First-principles data

tetragonal InLi2BTe4 (I-4, No. 82) was studied in HSE, where its calculated bandgap energy equals 2.45 eV.